Q: What does rev-vdW-DF2//r2SCAN+rVV10 give for the reaction O-H* + Ru(dmpd)2 → O-Ru(dmpd)* + Hdmpd (Ru(dmpd)2 = bis(2,4-dimethylpentadienyl)ruthenium) at a full inhibitor layer of acetic acid (bound by AcOH + OH* → C2H3O2* + H2O; 0.7 per nm²) on methylated a-SiO2 representing SiOCH, with surface densities of 2.8 nm⁻² for Si-CH3 and 1.4 nm⁻² for OH (lateral cell area: 1.45 nm²) (remark: not checked against measurements; one patch of a glass that a learned potential made; the slab may have a lower form)?
A: The reaction energy (from the separated reactants to the adsorbed products) is 1.70 eV and the reaction energy (from the separated reactants to the separated products) is 1.61 eV.

Task: estimate the optB88-vdW//rev-vdW-DF2 result for formation of cyclo[C(CHC)CH(O)CHCCHCH]* and H* from cyclo[C(CHC)CH(O)CHCHCHCH]* on the Ru(10-11) facet (remark: not checked against measurements).
Answer: reaction energy (each species adsorbed separately) 0.03 eV